Simulation summary

[HSE06] K4Ca2Cd2BiSb3 [Fmm2]: formation energy = -0.7 eV/atom
[mBEEF] Ba₂Zn₂SiAl [P6̄m2, No. 187] (remark: doubtful: it includes the strain energy of another functional's geometry): formation energy = -0.3 eV/atom
[PBEsol] CaSrNCl [R3m, No. 160]: formation energy = -1.6 eV/atom
[rev-vdW-DF2] ordered TaGe₀.₂₅Sn₀.₇₅ [P4̄3m, No. 215]: formation energy = 1.5 eV/atom
[LDA] HgBaF₄ [P4/mmm, No. 123]: formation energy = -2.8 eV/atom
[LDA] RuNb₂Ti₂ [R3̄m, No. 166] (remark: doubtful: it includes the strain energy of another functional's geometry): formation energy = -0.2 eV/atom
[r²SCAN+D4] In₇P₆Sb [R3m, No. 160]: formation energy = -0.3 eV/atom
[HSE06] ZnCaK₂F₆ [Fm3̄m, No. 225]: formation energy = -3.1 eV/atom
[r2SCAN] BiNbO₅ [P4/n, No. 85]: formation energy = -1.7 eV/atom
[LDA] Li₃POSe₃ [Cm, No. 8]: formation energy = -1.2 eV/atom
[HSE06] IrTaHf₂ [P4/mmm, No. 123]: formation energy = -0.5 eV/atom
[LDA] ordered Mg₀.₅Cd₀.₅S₀.₅Te₀.₅ [R3m, No. 160]: formation energy = -0.8 eV/atom
[SevenNet-0 (machine-learned potential)] Mo₂V [Cmcm, No. 63] (remark: doubtful: it relaxed to a cell whose proportions differ from the given one's by over 8%): formation energy = -0.1 eV/atom
[r²SCAN+rVV10] Ni₂IrGe₄ [R3̄m, No. 166]: formation energy = -0.2 eV/atom
[optB88-vdW] SnLa₄Se₃ [I4/mmm, No. 139] (remark: doubtful: it includes the strain energy of another functional's geometry): formation energy = -1.8 eV/atom
[AM05] ordered Sb₂Te₀.₅Se₂.₅ [Cm, No. 8] (remark: doubtful: it includes the strain energy of another functional's geometry): formation energy = -0.2 eV/atom
[HSE06] Zn₆CdZr₂ [P6/mmm, No. 191] (remark: doubtful: it includes the strain energy of another functional's geometry): formation energy = -0.2 eV/atom
[vdW-DF-cx] ScSb₃Se₂Te₄ [R3m, No. 160] (remark: doubtful: it includes the strain energy of another functional's geometry): formation energy = -0.5 eV/atom
[PET-OMAD-S+D3(BJ) (machine-learned potential)] ZnLiNaSeS [Cm, No. 8]: formation energy = -1.1 eV/atom
[SevenNet-l3i5 (machine-learned potential)] Li₆PO₅Br [F4̄3m, No. 216]: formation energy = -2.2 eV/atom
[HSE06] HgAg₂GeSe₃Te [Cm, No. 8]: formation energy = -0.3 eV/atom
[HSE06] barium trisulfide (BaS₃) [Aea2, No. 41]: formation energy = -1.2 eV/atom
[PBEsol] InB₄N₃As₂ [R3m, No. 160]: formation energy = 0.1 eV/atom
[PBEsol] CoCuSn4 [P4/mmm]: formation energy = -0.1 eV/atom